r²SCAN gives the (001) surface of RuRh [C2/m] (12.3 Å film) a surface energy of 2.76 J/m².
As measured, W (Im-3m) has a mean surface energy of 2.9 J/m². WC gives the (111) surface of W [Im-3m] (10.9 Å film) (remark: doubtful: it includes the strain energy of another functional's geometry) a surface energy of 3.77 J/m².
PBEsol gives a (11-20) slab of CdGeN<sub>2</sub> [#156] (t<sub>film</sub> = 4.9 Å) a surface energy of 0.97 J/m².
r²SCAN predicts that a (0001) slab of Rh<sub>3</sub>Al [#194] (t<sub>film</sub> = 8.6 Å) has a surface energy of 2.01 J/m².
PBE predicts that a (1 0 0) slab of MoIrCuAl<sub>6</sub> [#107] (t<sub>film</sub> = 6.0 Å) (remark: doubtful: it includes the strain energy of another functional's geometry) has a surface energy of 1.36 J/m².
PET-OMAD-S (machine-learned potential) gives a (11-20) slab of B<sub>2</sub>CS [#160] (t<sub>film</sub> = 7.2 Å) a surface energy of 1.23 J/m².
PBE predicts that a (1 0 1) slab of defect stannite ZnIn<sub>2</sub>Se<sub>4</sub> (t<sub>film</sub> = 10.5 Å) has a surface energy of 0.41 J/m².
PET-OMAD-S (machine-learned potential) predicts that the (11-20) surface of ZnSiN2 [R3m] (4.6 Å film) has a surface energy of 1.48 J/m².
LDA (VWN) gives a (0001) slab of LuAl<sub>3</sub> [#194] (t<sub>film</sub> = 6.9 Å) (remark: doubtful: it includes the strain energy of another functional's geometry) a surface energy of 1.38 J/m².
PBE gives a (11-20) slab of Ni2In-type Zr<sub>2</sub>Al (t<sub>film</sub> = 4.9 Å) (remark: doubtful: it includes the strain energy of another functional's geometry) a surface energy of 1.75 J/m².
PBE predicts that a (1 0 0) slab of TiMoGe<sub>2</sub>Si<sub>2</sub> [#5] (t<sub>film</sub> = 8.4 Å) has a surface energy of 1.47 J/m².
PBE predicts that a (0 0 1) slab of Pd<sub>2</sub>Ni<sub>3</sub> [#71] (t<sub>film</sub> = 6.8 Å) has a surface energy of 1.55 J/m².